Formula & System & Functional & Remark & Result \\
\hline
B1 MgO & substitutional N on the O site, N↑ − N↓ equivalent to 0 μB at q = +3 and 1 μB at q = +2 & HISS & it has rearranged away from the named sites; a lower electronic state was found; one charge is never the lowest (negative U); such values missed their lab check & relaxation energy (charge +3, from the geometry of charge +2) 2.58 eV; relaxation energy (charge +2, from the geometry of charge +3) 4.94 eV \\
H2O2/HCl oxidation of the Si-H bond in the SiGe cluster model SiH(GeH3)2-H, in water & 3 more explicit waters, c(etchant) = 1 mol/L, etchant preassembled, oxidation in one step & ωB97M-V/SMD//B3LYP-D4 & this method missed its lab check & electronic energy of the reactant complex relative to the separated reactants -18.4 kJ/mol; electronic energy of the product complex relative to the separated reactants -459.7 kJ/mol \\